Compound & Symmetry & Method & Remark & Enthalpy of mixing ΔH$_{mix}$ from the Pm-3m end members Co$_{4}$C and Ir$_{4}$C [meV/atom] \\
\hline
cobalt iridium carbide (Co$_{2}$Ir$_{2}$C) & P4/mmm & PW91 & doubtful: it includes the strain energy of another functional's geometry & -44.96 \\
cobalt iridium carbide (CoIr$_{3}$C) & P4/mmm & LDA & doubtful: the cell and its end members may not have kept one structure & -52.49 \\